At the PET-OMAD-S (machine-learned potential) level, Al3In (I4/mmm) (remark: doubtful) shows an enthalpy of mixing ΔH_mix with respect to pure I4/mmm indium and I4/mmm aluminum of 132.9 meV atom⁻¹.

At the DFT-PBEsol level, AlIn3 (I4/mmm) (remark: doubtful: the cell and its end members may not have kept one structure) shows an enthalpy of mixing ΔH_mix with respect to pure I4/mmm indium and I4/mmm aluminum of 107.8 meV atom⁻¹.